Computed values

According to PBE0-D3(BJ)/SMD//B3LYP-D4, the wet-etch step cleaving the Ge-H bond of Ge(SiH3)3-H (SiGe cluster model) with OH⁻ and N(CH3)4⁺ in water (microsolvated by 3 additional H2O, c(preassociated etchant) = 1 mol/L, direct path without an adduct) (remark: this method missed its lab check; the change with temperature is unreliable; rough, as its top isn't a saddle; ωB97M-V's barriers for Ge and SiGe are far above those from measured etch rates) has a log10 of the Eyring rate per bond in s⁻¹ (80 °C, 1 mol/L of preassociated etchant) of -6.5.

At the r2SCAN+rVV10//rev-vdW-DF2 level, CO(ads) on (Al,Co)-terminated CoAl(110) with preadsorbed Al (13.2 nm⁻²) (surface cell area 0.91 nm²) (remark: the same calculation in rev-vdW-DF2 missed its lab check on clean surfaces; the slab's lower magnetic state isn't used) shows an adsorption energy (negative if bound) of -1.49 eV and a change in adsorption energy from the clean surface (positive if weaker) of 1.04 eV.

At the r2SCAN level, an O atom (bonded to 1 In and 2 Ga; to 2 In and 2 Ga without the defect; 3.05 Å from the defect) at an O vacancy holding one H (charge +1; as H on metal; the missing O was bonded to 2 In and 1 Ga; nearest metals Ga at 1.8 Å, In at 2.1 Å, In at 2.6 Å, In at 3.2 Å and In at 3.7 Å) in amorphous oxide with a metal composition of In:Ga:Zn = 3:1:1 (remark: not checked against measurements; a learned potential made the glass; without the cell's charged background, about 0.2 eV higher per unit of positive charge; with the core hole its sign may differ) shows an initial-state O 1s binding-energy shift (relative to its element's mean in the defect-free film) of 0.59 eV and an initial-state O 1s binding-energy shift (relative to the same atom without the defect) of -0.01 eV.

At the rev-vdW-DF2 level, the surface reaction Hf(NH)Br3(ads) → Hf(HBr)NBr2(ads) on HfN(100) with Hf/N termination (remark: this method missed its lab check) shows an activation barrier from the adsorbed reactant of 3.26 eV.

At the r2SCAN-D4/SMD//B3LYP-D4 level, the aqueous reaction H2O2 + Si(OH)3(Ge(GeH3)3) → H2O + Si(OH)3(OGe(GeH3)3) (undissociated molecules at 1 mol/L in pure water, no explicit solvent) (remark: checked against only a few measurements) shows a Gibbs energy of reaction at 25 °C of -442.6 kJ/mol.

At the RPBE on rescaled r2SCAN geometries level, an extra C atom in amorphous W36Si14N50 (in one cell, at the highest saddle of the easiest endless path, with nearby atoms N 1.29, W 2.18, W 2.28 Å away, without zero-point energy) (remark: not checked against measurements; the glass itself settled at a saddle, which makes this unsure; for H in metallic glasses such barriers are mostly above the measured ones; a learned potential made the glass) shows an activation energy of permeation (per atom, from diamond) of 2.86 eV.

At the r2SCAN level, an H atom (neighbours In at 1.83 Å (which has 5 O), In at 1.98 Å (5 O); nearest O at 2.42 and 2.55 Å) at interstitial H (charge -1; as H on metal; nearest metals In at 1.8 Å, In at 2.0 Å, In at 3.0 Å, In at 3.4 Å and Ga at 3.5 Å) in amorphous indium-gallium oxide (2:1 In:Ga) (remark: such values missed their lab check, which had only other elements; a learned potential made the glass; usually not the lowest form at this charge; includes a lasting rearrangement of the glass) shows a quadrupole coupling C_Q of ²H of 0.057 MHz and a field-gradient asymmetry η of 0.31.

At the r2SCAN level, the complex formed by Zn replacing Ga and a F interstitial defect in wurtzite gallium mononitride (charge state 0) (remark: such values missed their lab check, which had only other elements) shows an initial-state Ga 2p binding-energy shift from the perfect crystal (one atom 2.9 Å from the defect's centre) of -0.10 eV, an initial-state Ga 2p binding-energy shift from the perfect crystal (mean over 2 atoms 3.1 Å from the defect's centre) of 0.26 eV, an initial-state Ga 2p binding-energy shift from the perfect crystal (one atom 3.3 Å from the defect's centre, the lower in value of 2 sorts there) of -0.11 eV, an initial-state Ga 2p binding-energy shift from the perfect crystal (one atom 3.3 Å from the defect's centre, the higher in value of 2 sorts there) of 0.24 eV, an initial-state Ga 2p binding-energy shift from the perfect crystal (one atom 3.4 Å from the defect's centre) of -0.16 eV and an initial-state Ga 2p binding-energy shift from the perfect crystal (one atom 3.6 Å from the defect's centre, the lower in value of 2 sorts there) of -0.11 eV.